DFT results

formula & symmetry & case & theory & remark & result \\
\hline
hexagonal Mg$_{2}$RhSi & P6$_{3}$/mmc & - & r2SCAN-L & doubtful & density of states within about 0.4 eV of the Fermi energy 0.220 states/eV per atom \\
monoclinic ordered In$_{2}$S$_{1.5}$SeTe$_{0.5}$ & Cm & - & MS1 & - & density of states within about 0.4 eV of the Fermi energy 0.063 states/eV per atom \\
monoclinic Hf$_{6}$N$_{5}$ & C2/m & neutral H interstitial defect ($\mathrm{H_{i}}$), 33 atoms/cell & r2SCAN meta-GGA & - & density of states within about 0.4 eV of the Fermi energy 0.324 states/eV per atom \\
Ta2Co2Al & P4/mbm & Ga substituting for Al, 1 in 6 & DFT (PBEsol) & - & density of states within about 0.4 eV of the Fermi energy 0.601 states/eV per atom \\
VW2 & I4/mmm & - & DFT-LDA & - & density of states within about 0.4 eV of the Fermi energy 0.517 states/eV per atom \\
tetragonal RuPtAl$_{2}$ & P4/mmm & neutral Al vacancy ($\mathrm{V_{Al}}$), 32 atoms/cell & r2SCAN meta-GGA & - & density of states within about 0.4 eV of the Fermi energy 0.177 states/eV per atom \\
Heusler MnCo$_{2}$Ge & - & substitutional Ni impurity at the Mn site ($\mathrm{Ni_{Mn}}$), 1 out of 8 & r2SCAN meta-GGA & - & density of states within about 0.4 eV of the Fermi energy 0.357 states/eV per atom; spin polarization around the Fermi energy 50.06 %; total magnetic moment per cell 39.04 μ_B; largest on-site spin moment 3.286 μ_B \\
NiAs-type SnCu & P6$_{3}$/mmc & substitutional In impurity at the Sn site ($\mathrm{In_{Sn}}$), x_In = 12.5% & HSE06 hybrid DFT & - & density of states within about 0.4 eV of the Fermi energy 0.290 states/eV per atom \\
orthorhombic UReB$_{4}$ & Cmmm & substitutional Nb impurity at the U site ($\mathrm{Nb_{U}}$), 1 out of 4 & DFT-LDA & - & density of states within about 0.4 eV of the Fermi energy 0.651 states/eV per atom \\
tetragonal HfFePdAl & I-4m2 & neutral antisite Pd on the Hf sublattice ($\mathrm{Pd_{Hf}}$), 32 atoms/cell & DFT (PBEsol) & - & density of states within about 0.4 eV of the Fermi energy 0.599 states/eV per atom; total magnetic moment per cell 0.000 μ_B; largest on-site spin moment 1.617 μ_B \\
hexagonal Y$_{10}$In$_{3}$Te$_{3}$ & P-62m & substitutional Br impurity at the Te site ($\mathrm{Br_{Te}}$), 1 out of 6 & DFT (PBEsol) & - & density of states within about 0.4 eV of the Fermi energy 0.810 states/eV per atom \\
monoclinic Sc$_{5}$Sb$_{3}$PSe & Cm & - & r2SCAN meta-GGA & - & density of states within about 0.4 eV of the Fermi energy 0.282 states/eV per atom; enthalpy of mixing ΔH$_{mix}$ from the I4/m end members Sc$_{5}$Sb$_{4}$Se and Sc$_{5}$P$_{4}$Se 33.44 meV atom⁻¹ \\
orthorhombic BaAg$_{2}$Zn$_{2}$ & Fmmm & - & r2SCAN meta-GGA & - & density of states within about 0.4 eV of the Fermi energy 0.466 states/eV per atom \\
tetragonal BaNi$_{2}$P$_{4}$ & I4/mmm & - & DFT (PBEsol) & doubtful & density of states within about 0.4 eV of the Fermi energy 0.351 states/eV per atom \\
Ti2IrNiCu2Al2 & P-4m2 & Cd substituting for Cu (site 1 of 2), 1 in 8 & rev-vdW-DF2 & - & density of states within about 0.4 eV of the Fermi energy 0.550 states/eV per atom \\
monoclinic ordered NbWS$_{3.5}$Te$_{0.5}$ & Cm & substitutional Bi impurity at the Nb site ($\mathrm{Bi_{Nb}}$) (6-fold site), 1 out of 8 & HSE12s & doubtful: the cells may differ in a second way, such as a distortion that only some of them made, so their differences needn't come from the stated change & density of states within about 0.4 eV of the Fermi energy 0.248 states/eV per atom \\